First-principles data

* LaSi2NbO8 in I-4m2, no. 119: LDA (remark: doubtful) electron band mass 3.59 m₀
* AlTaO4 in I41md, no. 109: PBEsol (remark: doubtful) electron band mass 1.15 m₀
* WMoTe4 in Pmma, sheet, 2 layers: rSCAN (remark: doubtful) electron band mass 1.19 m₀
* InGa2P2As in Imm2, no. 44: PBEsol+D3(BJ) electron band mass 0.06 m₀
* Sc3Ga2N5 in C2/m, no. 12: LDA electron band mass 0.46 m₀
* YScNb2O8 in P2: r2SCAN (remark: doubtful) electron band mass 2.25 m₀
* ScInAlGaO6 in R3, no. 146: PBEsol electron band mass 0.33 m₀
* Al6As2PSb3 in P31m, no. 157: PBEsol (remark: doubtful: the gap is so narrow that the bands may be inverted) electron band mass 0.12 m₀
* SnBiSbTe4 in P21/m, no. 11: rev-vdW-DF2 (remark: doubtful: the gap is so narrow that the bands may be inverted) electron band mass 0.10 m₀
* Sn2S3Se in Cm, no. 8, isolated sheet, 1 ML: r2SCAN+D3(BJ) (remark: doubtful) electron band mass 0.36 m₀
* HfTiS4 in Pc, no. 7: revPBE electron band mass 0.87 m₀
* Pb2HfTiO6 in R3m, no. 160: PBE electron band mass 1.38 m₀
* In2Ga3AsN4 in P1, no. 1: r2SCAN electron band mass 0.07 m₀
* Mg3H2Cl4 in I4/mmm: revPBE+D3(BJ) electron band mass 0.38 m₀
* Na3Y2InS6 in C2/m: PBEsol electron band mass 0.55 m₀
* 2H-MoTe2, isolated sheet, 1 ML: rev-vdW-DF2 electron band mass 0.58 m₀